- Y3PdNiCuSi3 [P-6]: r²SCAN elastic stiffness c33 194.7 GPa, elastic stiffness c44 78.00 GPa, Poisson's ratio (Hill) 0.275, longitudinal acoustic velocity (polycrystalline average) 5.619 km s⁻¹, isotropic aggregate VS 3.129 km s⁻¹, Debye temperature from elastic wave velocities 398.4 K
- Na2SiMoN4 [I-4], on the lattice of Na2GeMoN4: PBEsol elastic stiffness c33 106.5 GPa, elastic stiffness c44 56.81 GPa, Poisson's ratio (Hill) 0.213, longitudinal acoustic velocity (polycrystalline average) 6.168 km s⁻¹, isotropic aggregate VS 3.723 km s⁻¹, Debye temperature from elastic wave velocities 506.5 K
- Zr5Ga2C3 [R-3m]: r²SCAN elastic stiffness c33 248.8 GPa, elastic stiffness c44 98.62 GPa, Poisson's ratio (Hill) 0.209, longitudinal acoustic velocity (polycrystalline average) 6.660 km s⁻¹, isotropic aggregate VS 4.040 km s⁻¹, Debye temperature from elastic wave velocities 524.7 K
- SrCuBi [P-6m2]: HSE06 elastic stiffness c33 74.05 GPa, elastic stiffness c44 18.47 GPa, Poisson's ratio (Hill) 0.240, longitudinal acoustic velocity (polycrystalline average) 3.366 km s⁻¹, isotropic aggregate VS 1.967 km s⁻¹, Debye temperature from elastic wave velocities 212.8 K
- barium sulphide [P6_3/mmc]: BEEF-vdW elastic stiffness c33 93.91 GPa, elastic stiffness c44 20.96 GPa, Poisson's ratio (Hill) 0.271, longitudinal acoustic velocity (polycrystalline average) 3.967 km s⁻¹, isotropic aggregate VS 2.222 km s⁻¹, Debye temperature from elastic wave velocities 229.2 K
- Mn5Co [P-62m]: PBEsol elastic stiffness c33 597.0 GPa, elastic stiffness c44 153.4 GPa, Poisson's ratio (Hill) 0.289, longitudinal acoustic velocity (polycrystalline average) 7.553 km s⁻¹, isotropic aggregate VS 4.112 km s⁻¹, Debye temperature from elastic wave velocities 629.9 K
- MoAl5 [R32]: HSEsol elastic stiffness c33 302.6 GPa, elastic stiffness c44 109.2 GPa, Poisson's ratio (Hill) 0.202, longitudinal acoustic velocity (polycrystalline average) 7.893 km s⁻¹, isotropic aggregate VS 4.823 km s⁻¹, Debye temperature from elastic wave velocities 643.5 K
- CuMo8 [I4/mmm], on the lattice of TiMo8: r²SCAN elastic stiffness c33 405.6 GPa, elastic stiffness c44 74.07 GPa, Poisson's ratio (Hill) 0.347, longitudinal acoustic velocity (polycrystalline average) 5.789 km s⁻¹, isotropic aggregate VS 2.800 km s⁻¹, Debye temperature from elastic wave velocities 374.7 K
- Mg4Au3Pb [R-3m]: r²SCAN elastic stiffness c33 77.26 GPa, elastic stiffness c44 19.99 GPa, Poisson's ratio (Hill) 0.361, longitudinal acoustic velocity (polycrystalline average) 3.183 km s⁻¹, isotropic aggregate VS 1.482 km s⁻¹, Debye temperature from elastic wave velocities 185.7 K
- CdLi2SiTe4 [I-42m]: vdW-DF-cx elastic stiffness c33 34.17 GPa, elastic stiffness c44 8.98 GPa, Poisson's ratio (Hill) 0.353, longitudinal acoustic velocity (polycrystalline average) 3.037 km s⁻¹, isotropic aggregate VS 1.447 km s⁻¹, Debye temperature from elastic wave velocities 154.6 K
- ZrCr3Al2C2 [P3m1]: PBEsol elastic stiffness c33 312.3 GPa, elastic stiffness c44 133.9 GPa, Poisson's ratio (Hill) 0.216, longitudinal acoustic velocity (polycrystalline average) 7.768 km s⁻¹, isotropic aggregate VS 4.672 km s⁻¹, Debye temperature from elastic wave velocities 668.5 K
- RuCu2Al3 [P-3m1]: PBEsol elastic stiffness c33 298.7 GPa, elastic stiffness c44 49.69 GPa, Poisson's ratio (Hill) 0.317, longitudinal acoustic velocity (polycrystalline average) 6.158 km s⁻¹, isotropic aggregate VS 3.187 km s⁻¹, Debye temperature from elastic wave velocities 452.3 K
- Ti2CoNiSi2 [R3m]: r²SCAN elastic stiffness c33 207.6 GPa, elastic stiffness c44 45.40 GPa, Poisson's ratio (Hill) 0.355, longitudinal acoustic velocity (polycrystalline average) 6.531 km s⁻¹, isotropic aggregate VS 3.096 km s⁻¹, Debye temperature from elastic wave velocities 425.3 K
- titanium oxydifluoride [P4/mmm]: LDA elastic stiffness c33 564.5 GPa, elastic stiffness c44 44.71 GPa, Poisson's ratio (Hill) 0.287, longitudinal acoustic velocity (polycrystalline average) 9.030 km s⁻¹, isotropic aggregate VS 4.931 km s⁻¹, Debye temperature from elastic wave velocities 686.2 K
- MgPd6In [P4/mmm]: PBEsol elastic stiffness c33 190.4 GPa, elastic stiffness c44 74.33 GPa, Poisson's ratio (Hill) 0.373, longitudinal acoustic velocity (polycrystalline average) 4.578 km s⁻¹, isotropic aggregate VS 2.060 km s⁻¹, Debye temperature from elastic wave velocities 278.8 K
- Nb2V2Si4As3P [I4mm]: r²SCAN elastic stiffness c33 350.4 GPa, elastic stiffness c44 74.77 GPa, Poisson's ratio (Hill) 0.233, longitudinal acoustic velocity (polycrystalline average) 7.067 km s⁻¹, isotropic aggregate VS 4.170 km s⁻¹, Debye temperature from elastic wave velocities 557.9 K